Computed values

compound	symmetry	case	theory	remark	result
TaCrSiC3	P3m1	on the lattice of TaMoSiC3	PBEsol	without LO-TO splitting	maximum zone-center phonon frequency (no LO-TO splitting) 739 cm^-1
Li2AgAsS4	I-42m	-	r2SCAN	-	lowest Γ-point phonon frequency excluding acoustic modes (imaginary reported as negative) 51.58 cm^-1; ⟨ε∞⟩ 5.342; static refractive index n(0) averaged over directions 2.311; signed birefringence (nε − nω) -0.163
cesium hexafluoroosmate(V)	R-3m	-	SOGGA	-	average volume per atom 18.5 A^3/atom
SnMgSeTe	P63mc	-	rVV10	-	c13 16.25 GPa; c33 48.68 GPa; c44 6.01 GPa; Poisson's ratio νH in the Hill approximation 0.348
CuAgCdSiS2Te2	C2	-	PBEsol	-	bulk modulus 59 GPa
ScGaAl2N4	Cmmm	external pressure of 4 GPa	HSEsol	-	computed bandgap 3.38 eV
CuNbF6	Fm-3m	-	HSE06	-	computed bandgap 2.38 eV
Sn3Te2Se	R32	-	PET-OMat-S (machine-learned potential)	without LO-TO splitting	maximum zone-center phonon frequency (no LO-TO splitting) 101 cm^-1
Cd5Zn3Se4Te4	R3m	-	MACE-MPA-0 (machine-learned potential)	-	lowest Γ-point phonon frequency excluding acoustic modes (imaginary reported as negative) 15.50 cm^-1
W2TiSiC4	P3m1	-	BEEF-vdW	-	average volume per atom 12.4 A^3/atom
KRhF6	R-3	-	SevenNet-l3i5 (machine-learned potential)	without LO-TO splitting	maximum zone-center phonon frequency (no LO-TO splitting) 576 cm^-1
NaLaOsH6	F-43m	-	r2SCAN	-	average volume per atom 10.9 A^3/atom